{"formula": "tetragonal Cu2PtIn", "sg": "I4/mmm, #139", "case": "at the lattice parameters of Rh2PtIn", "xc": "SCAN", "N(E) within ~0.2 eV of E_F [states/eV per atom]": 0.344, "mean Fermi speed [10⁵ m/s]": 10.04}
{"formula": "cubic YCu2Sn", "sg": "Fm-3m, #225", "xc": "PBEsol", "N(E) within ~0.2 eV of E_F [states/eV per atom]": 0.275, "mean Fermi speed [10⁵ m/s]": 9.047, "arithmetic mean of the Voigt and Reuss shear moduli [GPa]": 39.01, "Young's modulus (Voigt–Reuss–Hill average) [GPa]": 103.6, "direction-averaged ω_p [eV]": 5.806, "orientation-averaged ρλ product [10⁻¹⁶ Ω m²]": 13.55}